Crystal	Space group	Case	Functional	Remark	Result
(2×2)-O/Ru(0001) (0.25 ML, hcp hollow)	-	C atom (bonded to 3 H and Si; C-Si 1.87 Å; one of 3 alike) of intact adsorbed SiMe4, at a coverage of 0.99/nm²	r2SCAN ΔSCF on r2SCAN+rVV10 geometries	not checked against measurements	initial-state part of the C 1s shift (relative to C bonded to 3 H and Si in gaseous SiMe4, after adding the adsorbate-free surface's work function) 0.71 eV
adsorbate-free CoSi2(111) cut to expose an intact Si-Co-Si sandwich layer	-	B atom (in B2H5; bonded to 4 H and B) of reacted B2H6 (split into B2H5 (on Co and Si) and H (on Co)), at a coverage of 0.91/nm²	RPBE ΔSCF on r2SCAN+rVV10 geometries	its lab check passed, but had no case like this; other products may be lower	B 1s core-level binding energy (CLBE, Fermi-level reference, aligned to one measured peak) 189.75 eV
gaseous ZrH2F⁻	-	triplet, anion of: fluorodihydridozirconium	ωB97M-V//ωB97X-D3(BJ)	the singlet is spin-contaminated, so the true gap may differ much; a ground state's spin is unsure	E(singlet) − E(triplet) 0.00 eV
Ir(111), with a quarter layer of O in fcc hollows (2×2)	-	surface Ir atom (bonded to 9 Ir, and to C of the adsorbate; 1.0 Å below the adsorbate-free surface's top heavy atom) beside intact adsorbed CF2, coverage 0.98 per nm²	r2SCAN ΔSCF on r2SCAN+rVV10 geometries	its lab check passed, but had no case like this; at best metastable, as a reacted form is lower	Ir 4f7/2 core-level binding energy (CLBE, Fermi-level reference, aligned to one measured peak) 60.95 eV; XPS chemical shift of Ir 4f7/2 from the substrate component 0.14 eV; Ir 4f7/2 CLS in the initial-state approximation, relative to the substrate peak -0.24 eV; Ir 4f7/2 final-state shift vs. the substrate line 0.38 eV
hexagonal zinc oxide	P63mc, #186	Zn-site Ca at an IDB* on the (10-10) plane, in the q = 0 charge state	HSE06 on r2SCAN geometries	not checked against measurements	segregation energy at the site closest to the fault plane (negative = bound) -0.073 eV
gaseous norbornadiene⁺	-	doublet, cation of: bicyclo[2.2.1]hepta-2,5-diene	ωB97X-D3(BJ)	-	ZPE 3.526 eV
amorphous-phase HfO2, θ(F) = 6.7 nm⁻²	-	reaction HfH* + F* + H2(g) → HfH2* + HF(g) at a top Hf atom (originally bonded to 5 F and 1 O), periodic surface cell, 1.19 nm² in area	RPBE//r2SCAN+rVV10	not checked against measurements; one patch of a glass that a learned potential made; the surface is metastable, as it has a lower form	energy of reaction for ligand uptake 1.75 eV
BH2I(a) → BH2(a) + I(a) on the Cu(111) facet	-	-	harmonic transition-state theory on rev-vdW-DF2	this method missed its lab check on barriers; no saddle, as the path falls straight to the products; a reactant or product has no intact minimum	lg(k_rev/s⁻¹) at 300 °C, site-normalised, unit coverages 8.2
gas-phase ion-pair process e⁻ + GaH(OH)2 → GaH(OH)⁺ + OH⁻ + e⁻	-	-	B2GP-PLYP-D3(BJ)//ωB97X-D3(BJ)	not checked against measurements	0 K thermochemical threshold energy 9.98 eV
reaction Rh(C2H4)2Cp(g) + 9/2 N2H4(g) → Rh(s) + 9 HCN(g) + 11 H2(g)	-	-	ωB97M(2) with measured sublimation enthalpies	the same calculation in ωB97M-V missed its lab check	ΔH_rxn(298 K) 6.13 eV
fluorine-assisted abstraction SiH4* + F* → SiH3* + HF* on Mo(110) precovered with 7.1 F per nm²	-	slab area 1.12 × 10⁻¹⁴ cm² per cell	r2SCAN+rVV10//rev-vdW-DF2	the same calculation in rev-vdW-DF2 missed its lab check on clean surfaces' barriers; the layer rearranges into a higher form than its reference, and a lower one may exist; an adsorbed state may be short-lived; only an estimate, as no saddle converged	E_a,rev (from separately adsorbed products) 0.53 eV
SiOCH model surface of methylated a-SiO2 (2.8 Si-CH3/nm², 1.4 OH/nm²)	-	reaction O-H* + Mo(cht)(CO)3 → O-Mo(CO)3(cht·H)* (Mo(cht)(CO)3 = tricarbonyl(cycloheptatriene)molybdenum), 1.45 nm² of surface per supercell	r2SCAN+rVV10	not checked against measurements; a structure isn't fully relaxed; one patch of a glass that a learned potential made; the slab may have a lower form	final-state energy with products adsorbed, relative to reactants at infinite separation -0.65 eV
diamond cubic silicon	Fd-3m, #227	Bi_Si–N_i, charge +1, Cs symmetry, local vibrational mode: the highest of 3	RPBE at r2SCAN's lattice	-	harmonic wavenumber for a supercell of 64 lattice sites with single-k-point sampling 940 cm^-1
surface reaction CH2CC* → CHCC* + H* on the Si-terminated PtSi(011) surface (axes b < a < c)	-	-	RPBE//rev-vdW-DF2	not checked against measurements	reaction energy relative to isolated adsorbed species, without coadsorbate interactions 0.77 eV
reaction of [Si(C2H4NO2)(OH)4]⁻ with C2H5NO2 in water to give [Si(C2H4NO2)2(OH)3]⁻ and H2O	-	ligand, in any protonation state: glycinate	ωB97M-V/SMD//B3LYP-D4 with no outer waters	not checked against measurements, and ωB97M-V/SMD's mean absolute error on binding constants is 8.1 log units	log K value for the reaction at 25 °C -4.4; standard Gibbs free energy change for the reaction at 25 °C 25.2 kJ mol⁻¹
neutral Be atom interacting with a second neutral Be atom in vacuum	-	lowest state found, E_int/V_nn, with V_nn the nuclear repulsion energy	scalar-relativistic r2SCAN	not checked against measurements	screening function φ(0.6 Å) 0.110; screening function φ(0.7 Å) 0.0872; screening function φ(0.8 Å) 0.0719; screening function φ(0.9 Å) 0.0601; screening function φ(1 Å) 0.0497; screening function φ(1.1 Å) 0.0402
otherwise H-covered Ge(110)	-	reaction PH2C(CH3)3(g) → PHC(CH3)3* + H* (dissociative adsorption) at two bonded surface atoms (bare Ge and bare Ge), 1.36 nm² cell	r2SCAN+rVV10	this method missed its lab check on barriers	E_a (relative to the adsorbed state) 0.98 eV; E_TS relative to separated reactants -0.40 eV; reverse reaction barrier 1.05 eV
zinc-blende gallium phosphide	-	Sn_P, 1E20 defects/cc, defect charge -1, free-carrier scattering off	PBEsol (partly with r2SCAN force constants) + T-matrix and Boltzmann transport	the same calculation in r2SCAN missed its lab check on dopants that give free carriers; the defect's scattering is probably a little low	κ_L (300 K, boundary MFP 20 nm) 6.17 W m-1 K-1; κ_L (300 K, boundary MFP 100 nm) 12.4 W m-1 K-1; κ_L (300 K, boundary MFP 1000 nm) 22.0 W m-1 K-1
zinc-blende Si0.5Ge0.5	F-43m, #216	H_i, an ordered alloy, charge 0, spin 1/2, about C3v symmetry, nucleus: H with 1 Si at 1.58 Å, part of the defect, 4.33 Å from the atom with the most spin	hybrid DFT (HSE06)	this charge is never the stable one; probably depends on the cell's size; sensitive to the k-mesh; rough, as it's sensitive to the k-mesh	A_iso(¹H) 111 MHz; ¹H dipolar hyperfine coupling T (A∥ = a_iso + 2T) 0.04 MHz
the gas-phase reaction Ga(OEt)3 → Ga(OEt)2 + OEt	-	-	ωB97M-V//PBE0-D3(BJ)	not checked against measurements	BDE at 298 K 361.4 kJ mol⁻¹; reaction Gibbs free energy at 298 K and 1 bar 301 kJ mol⁻¹; reaction Gibbs free energy at 500 K and 1 bar 257 kJ mol⁻¹; reaction Gibbs free energy at 700 K and 1 bar 214 kJ mol⁻¹
P in place of one Al atom 2.1 Å below the Al/Ru-terminated RuAl(110) surface	-	-	BEEF-vdW on rescaled rev-vdW-DF2 geometries	the same calculation in rev-vdW-DF2 missed its lab check on pure metals	reaction energy of P-for-Al substitution by PH3 gas, with 3/2 H2(g) and solid Al as by-products -0.20 eV; ΔE_seg (this site minus the equivalent site at 4.2 Å depth) 0.01 eV
a-Al2O3 slab with 7.2 surface OH per nm²	-	reaction C2H3O2* + H2 → AcOH + H* at a full inhibitor layer of acetic acid (bound by AcOH + OH* → C2H3O2* + H2O; 5.4 per nm²), 1.11 nm² of surface per supercell	ωB97M-V//r2SCAN+rVV10	r2SCAN+rVV10 missed its lab check on layers' densities and losses; one patch of a glass that a learned potential made; the reference surface relaxed to a lower form; the slab has a lower form	activation energy E_a referenced to the adsorbed state 1.54 eV; E_TS relative to the separated reactants 1.43 eV; final-state energy with products adsorbed, relative to reactants at infinite separation 1.27 eV; reaction energy from the separated reactants to the separated products 1.89 eV; E_des of the gaseous product 0.61 eV
H3PO4-mediated hydrolytic cleavage of the Si–Si bond of the silicon model cluster Si(OH)3-SiH3 in water	-	plus 3 explicit H2O, etchant conc. 1 M, proceeding associatively	ωB97M-V/SMD//B3LYP-D4	this method missed its lab check; the change with temperature is unreliable	Gibbs free energy barrier at 80 °C (largest rise from the reactants or any preceding minimum) 111.5 kJ mol⁻¹; log10 of the pseudo-first-order Eyring rate constant per bond in s⁻¹ at 80 °C and 1 mol/L etchant -3.6; Gibbs free energy barrier at 160 °C (largest rise from the reactants or any preceding minimum) 127.3 kJ mol⁻¹; log10 of the pseudo-first-order Eyring rate constant per bond in s⁻¹ at 160 °C and 1 mol/L etchant -2.4
β-Ga2O3 (-301) twin boundary	-	-	DFT (PBEsol)	not checked against measurements	σ_GB (grain boundary energy) 0.980 J/m²
rhombohedral yttrium oxyfluoride	R-3m, #166	Cu_Y	hybrid DFT (HSE06)	this charge state isn't settled	r_min(Cu–F), charge state q = +2 1.92 Å; displacement of Cu from the lattice site in charge state +2 0.72 Å; r_min(Cu–O), charge state q = +1 1.91 Å; displacement of Cu from the lattice site in charge state +1 0.65 Å; r_min(Cu–O), charge state q = -1 1.92 Å; displacement of Cu from the lattice site in charge state -1 0.86 Å
gas-phase electron-impact dissociative ionization e + CrBr3 → CrBr2⁺ + Br + 2e	-	-	B2GP-PLYP-D3(BJ)//ωB97X-D3(BJ)	not checked against measurements; spin-contaminated	0 K thermochemical threshold energy 11.58 eV
the gas-phase dissociative ionization e⁻ + TiF(OH) → TiF⁺ + OH + 2 e⁻	-	-	r2SCAN-D4//ωB97X-D3(BJ)	not checked against measurements	0 K thermochemical threshold energy 12.31 eV
TiO2 in the rutile structure with Ba on 1 of the Ti sites and 1 O site left vacant in 16 formula units	-	most stable configuration found, fully relaxed cell, P1 symmetry, parent rutile axes a ≤ b, monodomain response at 0 K and fixed strain	r2SCAN+rVV10 with PBEsol's Born charges and ε∞	this method missed its lab check; the rutile cell is partly reconstructed; the rutile cell can't hold a distortion that may lower it; the cell is polar, so this may be a frozen ferroelectric's response; undoped rutile TiO2 comes out much too soft	effective k value along c over ±1 MV/cm 75.4; field-induced polarization at 1 MV/cm along c (stiffer field polarity) 6.47 μC/cm2; stored energy density at 1 MV/cm along c (stiffer field polarity) 3.22 J/cm³; polarization change ΔP from 0 to 1 MV/cm along the softer of the ±c directions 6.70 μC/cm2; c-axis energy storage density (ESD) at 1 MV/cm for the softer polarity 3.37 J/cm³
clean molybdenum (110) versus OH-terminated amorphous SiO2 (4.1 OH/nm²)	-	initial uptake of MoOCl4 after the inhibitor pyridine (100 Pa; a layer with a one-molecule gap in each cell wherever it stays), at 10 Pa precursor	transition-state theory on optB88-vdW//r2SCAN+rVV10 (no better than guessing on published processes)	r2SCAN+rVV10 missed its lab check on sticking probabilities; first steps on ideal surfaces, not a film's selectivity; one patch of a glass that a learned potential made; the slab has a lower form; this approach missed its lab check on selectivity; uptake on Mo(110) is rough	lg of the substrate-to-substrate uptake rate ratio, Mo(110) divided by SiO2, T = 250 °C 1.1; lg of the substrate-to-substrate uptake rate ratio, Mo(110) divided by SiO2, T = 400 °C 1.9; lg of the substrate-to-substrate uptake rate ratio, Mo(110) divided by SiO2, T = 550 °C 2.4
one K atom on free-standing monolayer 1H-WSe2 with two Se vacancies, one in each face and as close as they can be	-	-	r2SCAN+rVV10	not checked against measurements; the top is a crossing of two electronic states; the highest hop lies on one face, not in the crossing	ΔE‡ for passage through the sheet, relative to the landing site 6.04 eV
monoclinic HfO2(001) on amorphous SiO2	-	O atom (bonded to 2 Si at 1.60 to 1.61 Å with an angle of 142°; 6.7 Å into the amorphous SiO2 from the interface) in a stack	r2SCAN ΔSCF on HSE06 geometries	atoms' shifts narrowly missed their lab check; one small model of the interface; includes this model's interface dipole	O 1s XPS chemical shift from the mean line in the interior of the monoclinic HfO2 layer 1.82 eV
the reaction cyclo[C(CH2)CCHCHCH]* → cyclo[C(CH)CCHCHCH]* + H* on Al/Sc-terminated Al3Sc(111)	-	-	harmonic transition-state theory on rev-vdW-DF2	this method missed its lab check on barriers	log10 of the forward rate coefficient in s⁻¹ at 200 °C 3.3; log10 of the forward rate coefficient in s⁻¹ at 300 °C 5.1; log10 of the forward rate coefficient in s⁻¹ at 400 °C 6.3; lg(k_rev/s⁻¹) at 300 °C, site-normalised, unit coverages 4.2